Simulation summary

According to r2SCAN0, Cs2F6KSc [Fm-3m, No. 225] has a calculated Eg (direct) of 10.51 eV, a ρ_calc of 4.03 g/cc and a formation energy with respect to competing phases of -40 meV per atom.